DFT results

Formula & Space group & System & Method & Bader charge of the O atom (defect charge 0) [e] \\
\hline
zinc-blende CdTe & F-43m & O on Te's site & r²SCAN+rVV10 & -1.19 \\